First-principles data

At the r²SCAN+rVV10 level, H6 In2 Ti1 (No. 12) shows a formation energy of 0.16 eV/atom.
According to PBEsol, RbIrS2 (R-3m) has a formation energy of -0.75 eV/atom.
According to PBEsol, Ge1 Si6 Sn3 (No. 160) has a formation energy of 0.14 eV/atom.
According to TPSS, Se1 Te1 Zn2 (No. 31) has a formation energy of -0.53 eV/atom.
At the SCAN+rVV10 level, Au1 Cd1 Cu1 Sn1 Te4 (No. 82) shows a formation energy of -0.18 eV/atom.
According to RPA@r²SCAN, ZrRuTe (F-43m) has a formation energy of -0.77 eV/atom.
According to SG4, Pb1 Si2 Sn3 (No. 44) has a formation energy of 0.23 eV/atom.
At the MS1 level, BaAu2In (R-3m) shows a formation energy of -0.64 eV/atom.